DFT results

(100)-oriented Gd2CoAl4Ge2 surface (I4/mmm, no. 139), 4.1 Å thick film by HSE06 → net moment 1.87 μB per atom